First-principles data

low-density non-crystalline InGaZnO₄ (mass density 5.53 g/cm³), O atom (bonded to 3 In and 1 Zn; 3.52 Å from the defect) at an O vacancy (charge +2; the missing O was bonded to 1 Ga and 2 Zn; nearest metals Zn at 2.3 Å, Ga at 2.3 Å, Ga at 3.0 Å, Zn at 3.2 Å and Ga at 3.8 Å) by DFT-r2SCAN (remark: such values missed their lab check; a learned potential made the glass; includes a lasting rearrangement of the glass) -> NQCC C_Q for ¹⁷O -3.33 MHz, EFG asymmetry parameter η 0.52
amorphous In-Ga-Zn-O (In:Ga:Zn = 2:2:1), O atom (bonded to 1 In, 1 Ga and 1 Zn; 2.69 Å from the defect) at interstitial H (charge -1; as H on metal; nearest metals Ga at 1.8 Å, In at 1.9 Å, Ga at 2.8 Å, In at 3.1 Å and In at 3.3 Å) by HSE06 on r2SCAN geometries (remark: such values missed their lab check; a learned potential made the glass; usually not the lowest form at this charge) -> NQCC C_Q for ¹⁷O 5.60 MHz